| formula | method | average volume per atom [A^3/atom] |
|---|---|---|
| wurtzite MgSe | PBEsol | 26.1 |